a CuInP2S6-type monolayer of AgGaP2Se6 (relaxed from a polar start) was studied in r²SCAN+rVV10 (remark: it has no polar well), where its lattice parameter equals 6.371 angstrom. Within DFT-LDA, a 5-layer stack of H-MoTe2 in AbA CaC BcB CaC AbA stacking (stacking sequence read from the bottom up, capital letters denote anions) (remark: not checked against measurements) is found to have an a (constrained to the monolayer lattice constant aML) of 3.465 angstrom, a potential step (top vacuum minus bottom vacuum) of 0.0 mV and a vertical 2D polarization (up is positive) of 0.000 pC/m. a bilayer of H-WSTe (S-W-Te from the bottom) on H-WSTe (Te-W-S from the bottom) sliding from AbA BcB to AbA CaC stacking (sites lettered from the bottom, anions in capitals) was studied in rev-vdW-DF2 (remark: not checked against measurements), where its a (constrained to the monolayer lattice constant aML) equals 3.346 angstrom, its change in the electrostatic potential offset (upper vacuum plateau minus lower) equals 173.3 mV, its magnitude of ΔP_2D/2 on switching (out-of-plane dipole per unit area) equals 0.767 pC/m, its C11 (2D, monolayer) equals 120.4 N/m and its C12 (2D, monolayer) equals 20.3 N/m. an antiparallel MgBr₂/SnSe₂ heterobilayer (MgBr₂ on top) sliding from AbC AcB to AbC BaC stacking (stacking sequence read from the bottom up, capital letters denote anions, lattice-matched by strain) was studied in r²SCAN+rVV10 (remark: not checked against measurements), where its lattice parameter equals 3.817 angstrom, its SnSe₂ layer strain (biaxial) equals 0.05 %, its MgBr₂ layer strain (biaxial) equals -0.08 %, its change in the electrostatic potential offset (upper vacuum plateau minus lower) equals -3.0 mV, its magnitude of ΔP_2D/2 on switching (out-of-plane dipole per unit area) equals 0.013 pC/m and its interlayer binding energy per area in AbC AcB stacking equals 12.67 meV Å⁻². a bilayer of boron phosphide on MoSSe (Se-Mo-S from the bottom) sliding from AbA Bc to AbA Ca stacking (stacking sequence read from the bottom up, capital letters denote anions, lattice-matched by strain) was studied in r²SCAN+rVV10 (remark: not checked against measurements), where its lattice parameter equals 3.216 angstrom, its biaxial strain imposed on the MoSSe (Se-Mo-S from the bottom) layer equals -0.62 %, its absolute value of the vacuum potential step across an isolated MoSSe layer held at this lattice equals 0.747 V, its biaxial strain of the boron phosphide layer equals 0.53 % and its interlayer binding energy (in AbA Bc stacking) equals 20.14 meV/Å². Within r²SCAN+rVV10, a bilayer of GaSe-type Ga2SSe (Se-Ga-Ga-S from the bottom) on SnS2 sliding from AbC AccA to AbC BaaB stacking (stacking sequence read from the bottom up, capital letters denote anions, lattice-matched by strain) (remark: not checked against measurements) is found to have a lattice parameter of 3.660 angstrom, a SnS₂ layer strain (biaxial) of 0.13 %, a biaxial strain of the GaSe-type Ga2SSe (Se-Ga-Ga-S from the bottom) layer of -0.12 %, a magnitude of the electrostatic potential step across a lone GaSe-type Ga2SSe layer on this lattice of 0.216 V, a change in the electrostatic potential offset (upper vacuum plateau minus lower) of -54.1 mV and a magnitude of ΔP_2D/2 on switching (out-of-plane dipole per unit area) of 0.239 pC/m. Within r²SCAN+rVV10, a parallel bilayer of Sb2Te3 sliding from AbCaB CaBcA to AbCaB AbCaB stacking (stacking sequence read from the bottom up, capital letters denote anions) is found to have an a (constrained to the monolayer lattice constant aML) of 4.263 angstrom. Within rev-vdW-DF2, the GaSe-type In₂SSe bilayer (upper layer Se-In-In-S, lower layer S-In-In-Se, from the bottom) sliding from AbbA BccB to AbbA CaaC stacking (stacking sequence read from the bottom up, capital letters denote anions) (remark: not checked against measurements) is found to have an a (constrained to the monolayer lattice constant aML) of 3.957 angstrom, a change in the electrostatic potential offset (upper vacuum plateau minus lower) of 31.7 mV, a magnitude of ΔP_2D/2 on switching (out-of-plane dipole per unit area) of 0.140 pC/m, a C11 (2D, monolayer) of 55.1 N/m and a C12 (2D, monolayer) of 15.1 N/m. a parallel bilayer of CdCl2 on ZrSe2 sliding from AbC AbC to AbC BcA stacking (sites lettered from the bottom, anions in capitals, strained to a common lattice) was studied in optB86b-vdW (remark: not checked against measurements), where its lattice parameter equals 3.782 angstrom, its change in the electrostatic potential offset (upper vacuum plateau minus lower) equals -41.1 mV and its magnitude of ΔP_2D/2 on switching (out-of-plane dipole per unit area) equals 0.182 pC/m. a bilayer of GaSe-type Ga2SSe (S-Ga-Ga-Se from the bottom) on GaSe sliding from AbbA BaaB to AbbA CbbC stacking (stacking sequence read from the bottom up, capital letters denote anions, lattice-matched by strain) was studied in optB86b-vdW (remark: not checked against measurements), where its lattice parameter equals 3.727 angstrom, its change in the electrostatic potential offset (upper vacuum plateau minus lower) equals 3.4 mV and its magnitude of ΔP_2D/2 on switching (out-of-plane dipole per unit area) equals 0.015 pC/m. Within DFT-LDA, a bilayer of H-MoSeTe (Se-Mo-Te from the bottom) on H-MoSeTe (Te-Mo-Se from the bottom) sliding from AbA BaB to AbA CbC stacking (stacking sequence read from the bottom up, capital letters denote anions) (remark: not checked against measurements) is found to have an a (constrained to the monolayer lattice constant aML) of 3.355 angstrom, an activation barrier Ea for lateral sliding from the AbA BaB stacking order of 27.31 meV per unit cell, an interlayer sliding barrier per unit area starting from the AbA BaB configuration of 2.802 meV Å⁻², an energy barrier for sliding out of the AbA CbC configuration of 12.82 meV per unit cell and a maximum shear stress along the interlayer sliding path out of AbA BaB of 607 MPa. a bilayer of H-WSeTe (Te-W-Se from the bottom) on H-WSeTe (Se-W-Te from the bottom) sliding from AbA BcB to AbA CaC stacking (stacking sequence read from the bottom up, capital letters denote anions) was studied in DFT-LDA (remark: not checked against measurements), where its a (constrained to the monolayer lattice constant aML) equals 3.363 angstrom, its change in the electrostatic potential offset (upper vacuum plateau minus lower) equals 71.7 mV, its magnitude of ΔP_2D/2 on switching (out-of-plane dipole per unit area) equals 0.317 pC/m, its interlayer slip barrier equals 18.86 meV per unit cell, its E_barrier/A for interlayer sliding equals 1.926 meV Å⁻² and its critical shear stress for interlayer sliding equals 508 MPa. a bilayer of BiTeI (I-Bi-Te from the bottom) on BiTeI (Te-Bi-I from the bottom) sliding from AbC AcB to AbC BaC stacking (stacking sequence read from the bottom up, capital letters denote anions) was studied in optB86b-vdW (remark: not checked against measurements), where its a (constrained to the monolayer lattice constant aML) equals 4.341 angstrom, its change in the electrostatic potential offset (upper vacuum plateau minus lower) equals -11.4 mV, its magnitude of ΔP_2D/2 on switching (out-of-plane dipole per unit area) equals 0.051 pC/m, its C11 (2D, monolayer) equals 28.8 N/m and its C12 (2D, monolayer) equals 8.2 N/m. Within optB86b-vdW, a two-layer MoSSe stack with atomic planes S, Mo, Se, Se, Mo, S from bottom to top, under interlayer sliding from AbA BcB into AbA CaC stacking (4 GPa pressure applied perpendicular to the layers, first letter is the lowest site, anion sites in capitals) (remark: not checked against measurements) is found to have an a (constrained to the monolayer lattice constant aML) of 3.225 angstrom, a change in the electrostatic potential offset (upper vacuum plateau minus lower) of 155.3 mV, a magnitude of ΔP_2D/2 on switching (out-of-plane dipole per unit area) of 0.688 pC/m, a C11 (2D, monolayer) of 127.1 N/m and a C12 (2D, monolayer) of 28.4 N/m. Within rev-vdW-DF2, a SnSSe (Se-Sn-S from the bottom) on SnSe₂ bilayer sliding from AbC AbC to AbC BcA stacking (stacking sequence read from the bottom up, capital letters denote anions, lattice-matched by strain) (remark: not checked against measurements) is found to have a lattice parameter of 3.797 angstrom, a change in the electrostatic potential offset (upper vacuum plateau minus lower) of 1.7 mV and a magnitude of ΔP_2D/2 on switching (out-of-plane dipole per unit area) of 0.008 pC/m. Within r²SCAN+rVV10, a bilayer of H-MoSTe (Te-Mo-S from the bottom) on H-MoSTe (S-Mo-Te from the bottom) sliding from AbA BcB to AbA CaC stacking (sites lettered from the bottom, anions in capitals) (remark: not checked against measurements) is found to have an a (constrained to the monolayer lattice constant aML) of 3.350 angstrom, a magnitude of the electrostatic potential step across a lone H-MoSTe layer on this lattice of 1.521 V, a change in the electrostatic potential offset (upper vacuum plateau minus lower) of 38.3 mV, a magnitude of ΔP_2D/2 on switching (out-of-plane dipole per unit area) of 0.169 pC/m, an interlayer binding energy Eb of 20.97 meV Å⁻² and an interlayer slip barrier of 12.48 meV per unit cell. Within rev-vdW-DF2, a ZrSSe (S-Zr-Se from the bottom) on PtSe₂ bilayer sliding from AbC AbC to AbC BcA stacking (stacking sequence read from the bottom up, capital letters denote anions, lattice-matched by strain) (remark: not checked against measurements) is found to have a lattice parameter of 3.713 angstrom, a change in the electrostatic potential offset (upper vacuum plateau minus lower) of -113.3 mV and a magnitude of ΔP_2D/2 on switching (out-of-plane dipole per unit area) of 0.501 pC/m. an α-In2Se3-type monolayer of AlInS2Se (S-Al-Se-In-S from the bottom) (relaxed from a polar start, fourfold metal below and sixfold above) was studied in r²SCAN+rVV10 (remark: another form is lower than the polar one), where its lattice parameter equals 3.782 angstrom. Within optB86b-vdW, bilayer InTe (GaSe-type, parallel) under interlayer sliding AbbA BccB → AbbA CaaC (stacking sequence read from the bottom up, capital letters denote anions) (remark: not checked against measurements) is found to have an a (constrained to the monolayer lattice constant aML) of 4.310 angstrom, a change in the electrostatic potential offset (upper vacuum plateau minus lower) of 88.3 mV, a magnitude of ΔP_2D/2 on switching (out-of-plane dipole per unit area) of 0.391 pC/m, a C11 (2D, monolayer) of 44.5 N/m and a C12 (2D, monolayer) of 11.5 N/m. Within optB86b-vdW, an antiparallel bilayer of GaSe-type AlSe on ZrS2 sliding from AbC AccA to AbC BaaB stacking (stacking sequence read from the bottom up, capital letters denote anions, lattice-matched by strain) (remark: not checked against measurements) is found to have a lattice parameter of 3.702 angstrom, a change in the electrostatic potential offset (upper vacuum plateau minus lower) of -63.5 mV and a magnitude of ΔP_2D/2 on switching (out-of-plane dipole per unit area) of 0.281 pC/m. Within optB86b-vdW, WS₂ multilayer (6 layers, AbA/BcB/AbA/BcB/CaC/BcB stacking, bottom to top) (stacking sequence read from the bottom up, capital letters denote anions) (remark: not checked against measurements) is found to have an a (constrained to the monolayer lattice constant aML) of 3.168 angstrom, a potential step (top vacuum minus bottom vacuum) of -57.7 mV and a vertical 2D polarization (up is positive) of -0.511 pC/m. Within r²SCAN+rVV10, AbA/BcB/AbA/CaC/AbA-stacked 5-layer MoSe₂ (stacking sequence read from the bottom up, capital letters denote anions) is found to have an a (constrained to the monolayer lattice constant aML) of 3.302 angstrom, a potential step (top vacuum minus bottom vacuum) of 1.3 mV and a vertical 2D polarization (up is positive) of 0.012 pC/m. an antiparallel bilayer of CdI2-type ZnBr2 on SnS2 sliding from AbC AcB to AbC BaC stacking (stacking sequence read from the bottom up, capital letters denote anions, lattice-matched by strain) was studied in DFT-LDA (remark: not checked against measurements), where its lattice parameter equals 3.633 angstrom, its change in the electrostatic potential offset (upper vacuum plateau minus lower) equals -29.0 mV, its magnitude of ΔP_2D/2 on switching (out-of-plane dipole per unit area) equals 0.129 pC/m, its sliding energy barrier per unit cell out of AbC AcB stacking equals 14.59 meV per unit cell, its area-normalised sliding barrier from the AbC AcB stacking equals 1.276 meV Å⁻² and its sliding energy barrier per unit cell out of AbC BaC stacking equals 12.69 meV per unit cell. Within optB86b-vdW, an antiparallel bilayer of CdCl₂ on GaSe sliding from AbbA BaC to AbbA CbA stacking (stacking sequence read from the bottom up, capital letters denote anions, lattice-matched by strain) (remark: not checked against measurements) is found to have a lattice parameter of 3.787 angstrom, a change in the electrostatic potential offset (upper vacuum plateau minus lower) of 21.8 mV and a magnitude of ΔP_2D/2 on switching (out-of-plane dipole per unit area) of 0.096 pC/m.